Computed values

According to GFN1-xTB (tight binding), karrooite (MgTi2O5) [Cmcm] (+1% biaxial strain in the (100) plane) has a hole mass (harmonic mean over directions) of 0.758 m_e, an energy relative to the unstrained cell of 1.050 meV/atom and a mean in-plane stress, positive in tension of 1.653 GPa.
According to PET-OMat-S+D3(BJ) (machine-learned potential), ordered Mg0.5Cd0.5SnO3 [Cm] (uniaxial strain ∥ [100]: -3%) has a volume of 12.9 Å³ per atom.